First-principles data

We ran AMSET without the carriers' screening of phonons (r2SCAN's bands fitted to HSE06's, with spin-orbit coupling) on Ba$_{4}$Bi$_{2}$Te (No. 122) (temperature: 900, bands: hse06, carriers: electrons, doping: 19) and found that its mobility of electrons at 900 K by AMSET is 2 cm²/(V s), its mobility of electrons at 900 K by AMSET along the second-best axis is 2 cm²/(V s), its share of polar phonons in the pure crystal's scattering of electrons at 900 K is 97 %, its rate at which polar phonons scatter electrons in the pure crystal at 900 K is 469.2 per ps, its mobility with 10¹⁹ electrons per cm³ at 900 K by AMSET is 2 cm²/(V s) and its conductivity with 10¹⁹ electrons per cm³ at 900 K by AMSET is 3 S/cm.
We ran r2SCAN+rVV10 on NaMg$_{2}$Bi$_{2}$ (No. 164) and found that its net magnetic moment is 0.00 μB per atom.
When zircon (ZrSiO$_{4}$) is calculated with r2SCAN, the density is 4.65 g/cm³ and the energy above competing phases is -39 meV/atom. Measurements on it find a density of 4.68 g/cm³ (zircon (high)).
We ran r2SCAN+rVV10 on Co$_{9}$S$_{8}$ (nonacobalt octasulfide) (No. 225) and found that its theoretical band gap is 0.00 eV. When Co9S8 (Fm-3m) is measured, the band gap is 0 eV (metallic, no gap).
We ran Boltzmann equation in the hybrid HSE06 on K$_{2}$ZnV$_{2}$O$_{7}$ (No. 113) (temperature: 300) and found that its mean lattice thermal conductivity in HSE06 at 300 K is 0.93 W/(m K), its lattice thermal conductivity in its worst direction at 300 K by the Boltzmann equation in HSE06 is 0.57 W/(m K), its ratio of the best direction's lattice thermal conductivity to the worst's at 300 K by the Boltzmann equation in HSE06 is 1.96, its mean width of the phonons, as a share of their frequency, at 300 K by the Boltzmann equation in HSE06 is 5.99 % and its share of the lattice thermal conductivity that is tunnelling between modes at 300 K by the Boltzmann equation in HSE06 is 39.85 %.
We ran optB86b-vdW on Nb$_{4}$As$_{3}$Te$_{2}$ (No. 160) and found that its formation energy is -0.58 eV per atom.
When Sc$_{2}$In$_{2}$Te$_{3}$Se (No. 160) is calculated with r2SCAN, the volume is 29.5 Å³ per atom.
When BaEuF$_{4}$ (No. 11) is calculated with r2SCAN, the density is 6.22 g/cm³, the energy above competing phases is 25 meV/atom and the cohesive energy is 5.40 eV/atom.
We ran r2SCAN with independent particles and HSE06's gap on CuAlAs4 (P41) (gap: HSE06, wavelength: 589, thickness: 500) and found that its spread of the onset of absorption between polarisations is 0.24 eV, its absorption coefficient at 589 nm is 14.52 per μm, its limiting solar efficiency of a film 500 nm thick is 22.8 % and its electronic permittivity by independent particles is 11.62.
We ran r2SCAN on Cs$_{4}$GaAlBi$_{4}$ (No. 11) and found that its formation energy is -0.47 eV per atom.
We ran r2SCAN on the (110) surface plane of L12 Co$_{3}$Pt and found that its work function is 4.63 eV.
When the (110) surface plane of ZnAlON (No. 109) is calculated with r2SCAN, the surface energy is 0.97 J/m².
When MoRe$_{5}$B$_{2}$ (No. 38) is calculated with r2SCAN, the volume is 12.4 Å³ per atom.
When the (10$\bar{1}$1) surface plane of AlSnSbO$_{6}$ (No. 149) is calculated with r2SCAN (remark: may be polar), the surface energy is 1.54 J/m².
We ran r2SCAN, with independent particles on MoReSi$_{2}$ (No. 99) and found that its film's extinction coefficient k at 193 nm is 2.51, its film's refractive index n at 193 nm is 2.90 and its thickness for an optical density of 3 at 193 nm is 40 nm.
When the (001) surface of ε-Cu3Sb (Pmmn) is calculated with r2SCAN, the surface energy is 0.35 J/m².
When YCuO$_{2}$ (No. 13) is calculated with r2SCAN+U, the bulk modulus is 128 GPa.
When MoTc$_{2}$C$_{2}$ (No. 187) is calculated with r2SCAN, the shear modulus is 231 GPa and the Young's modulus is 571 GPa.
When LiBiSe$_{2}$ (No. 156) is calculated with HSE06, the complexity factor of the electrons in HSE06 is 1.4, the electron mass in HSE06, in the lightest direction is 0.31 mₑ, the electron mass in HSE06, in the heaviest direction is 1.12 mₑ, the least vertical distance from the electrons' band to the next, near its edge, in HSE06 is 1.55 eV, the assured complexity factor of the electrons in HSE06 is 1.4 and the assured density-of-states mass of the electrons in HSE06 is 0.50 mₑ.
We ran r2SCAN+rVV10 on the (130) surface plane of C$_{5}$H$_{8}$ON$_{2}$F$_{4}$ (No. 15) and found that its surface energy is 0.18 J/m².
When Sn3S5 (R3m) is calculated with HSE06+D3, the net magnetic moment is 0.00 μB per atom.
We ran the Bethe-Salpeter equation for an X-ray absorption spectrum (on r2SCAN's bands) on rhombohedral yttrium oxyfluoride (No. 166) and found that its cross-section at the first peak of the F K edge by the Bethe-Salpeter equation is 1.13 Mb.
We ran r2SCAN on Co$_{2}$O$_{3}$ (cobaltic oxide) (No. 60) and found that its shear modulus is 179 GPa and its Young's modulus is 444 GPa.
We ran r2SCAN+rVV10 on SrZnSbAs (I4/mmm) and found that its bulk modulus is 51 GPa.